DFT results

* Zr2Ir9Zn (P4/mmm), 193Ir Mössbauer resonance: DFT (r2SCAN) mean IS (vs. metallic Ir) 0.40 mm/s